MoSn3S8 (R-3m), -3.6% biaxial strain in the (11-20) plane by PBE => net spin moment 0.16 Bohr magnetons per atom
tetragonal ZrHfS₄ (P4̄m2) by PBEsol => computed direct band gap 0.755 eV
tetragonal Mn₃CoNi₈ (P4/mmm) by SevenNet-l3i5 (machine-learned potential) => mean atomic volume 11.3 Å³ per atom
monoclinic HfTi₃Si₂Ge₂ (Pm) by r2SCAN => cell length a 5.106 angstrom, b lattice parameter 3.715 angstrom, c 6.716 angstrom, mass density 6.823 g/cc, average nearest-neighbor distance 2.547 angstrom, β (conventional cell) 90.55 °
trigonal In₃GaTeSe₃ (P3m1) by PBE+D3(BJ) => bulk modulus B 26 GPa
tetragonal AlBP₂ (P4̄m2) by RPBE+D3 (remark: doubtful) => mean clamped-ion dielectric constant 9.743
BaSrRu2O6 (P4/mmm), -2% uniaxial strain along [110] by SevenNet-0 (machine-learned potential) => mean atomic volume 12.9 Å³ per atom
orthorhombic Au₄NiIn₂Sn (Pmm2) by PBEsol => mean atomic volume 19.0 Å³ per atom
Pb2BiTaO6 (P4/mmm) by BLYP (remark: without LO-TO splitting) => highest Γ-point phonon frequency 728 1/cm
monoclinic W₂Re₂Se₇Te (Pm) by PBE+D3(BJ) => shortest center-to-vertex distance in the Se coordination polyhedron 2.477 angstrom, first-shell Se bond distance (max.) 2.587 angstrom
LaBeSbO (P4/nmm) by PBE => mean atomic volume 20.0 Å³ per atom
rhombohedral La₃Rh₂ (R3̄) by r2SCAN => mass density 7.810 g/cc, average nearest-neighbor distance 2.926 angstrom, cell length a 8.980 angstrom, c 17.06 angstrom, average nearest-neighbor distance at the 9-coordinate Rh site 3.090 angstrom